With PBEsol on HSE06 geometries, we obtain for an O vacancy with 2 Al in place of Hf and Zr beside it (charge +2; 1.2 Å into the orthorhombic Hf0.5Zr0.5O2 from the interface; nearest its centre are O at 1.2 Å, Al at 1.7 Å and Al at 1.9 Å) in a stack of (100)-oriented orthorhombic Hf$_{0.5}$Zr$_{0.5}$O$_{2}$ on amorphous SiO$_{2}$ (remark: atoms' shifts narrowly missed their lab check; one small model of the interface; the alloy is an ordered stand-in) a defect-induced initial-state O 1s CLS of a single atom at 1.2 Å from the centre of the defect of 0.67 eV, a defect-induced initial-state O 1s CLS of a single atom at 2.3 Å from the centre of the defect of 0.15 eV, a defect-induced initial-state O 1s CLS of a single atom at 2.6 Å from the centre of the defect of 0.10 eV, a defect-induced initial-state O 1s CLS of a single atom at 2.7 Å from the centre of the defect of 0.26 eV, a defect-induced initial-state O 1s CLS of a single atom at 2.8 Å from the centre of the defect of 0.18 eV and a defect-induced initial-state O 1s CLS of a single atom at 3.0 Å from the centre of the defect of 0.25 eV.